Simulation summary

Q: What does r2SCAN+rVV10 give for partially F-substituted Si(111):Cl (one Cl per top Si atom, 7.8 Cl nm⁻² exchanged for F) (A = 1.15 nm² per surface cell) (remark: from a provisional projection)?
A: The initial-state average ICOHP of the back bonds to Si left unbroken, for surface Si that gains 1 added F neighbors is -5.52 eV and the mean ICOHP of remaining silicon–silicon back bonds after the modification at surface Si attached to 1 added F is -5.70 eV.